According to phonons at Γ and the response to a field (r2SCAN+rVV10), orthorhombic digallium pentatelluride (space group Cmc2_1) (temperature: 600, bands: hse06, carriers: holes, doping: 19) has a static dielectric constant used in AMSET of 37.8 and an effective polar phonon energy of 17 meV. According to PBEsol, V2CP MAX phase (space group P6_3/mmc) has a modulus of rigidity of 162 GPa and a modulus of elasticity in tension of 399 GPa. At the PBEsol level, tetragonal IrGaSr2AsO3 (space group P4/nmm) shows a modulus of rigidity of 62 GPa and a modulus of elasticity in tension of 154 GPa. According to r²SCAN, tetragonal titanium tantalum nitride Ti4TaN4 (space group I4/m) has a spectral bandwidth of optical hyperbolicity of 0.00 eV, a CIELAB chroma of 6, a L* of 85, a colour coordinate a* of -1, a b* of 6 and a lowest principal plasma energy of 2.83 eV. According to HSE06, trigonal Ge2W2Mo3N4Te6S2 (space group P3) has a volume per atom of 21.6 A^3/atom. At the r²SCAN level, rhombohedral indium gallium selenide In7GaSe8 (space group R3m) shows a volume per atom of 30.1 A^3/atom. At the the Bethe-Salpeter equation (on r2SCAN's bands) level, orthorhombic cesium bismuth antimonide CsBiSb (space group Fmmm) shows a lowest singlet exciton binding energy from the Bethe–Salpeter equation of 0.422 eV, an offset above S_1 of the lowest singlet exciton that is not optically dark of 257 meV and an exciton singlet–triplet splitting of 554.1 meV. At the time-dependent r2SCAN level, rhombohedral vanadium iridium carbide V2IrC (space group R-3m) shows a main EELS peak energy (TDDFT) of 26.7 eV.